Simulation summary

At the rVV10 level, a two-dimensional structure of monoclinic SbSeCl [P2_1/m] (2 ML) shows a cleavage energy of 0.32 J/m2. According to r2SCAN+D3(BJ), a two-dimensional structure of tetragonal SrHI [P4/nmm] (1L nanosheet) has a cleavage energy of 0.26 J/m2.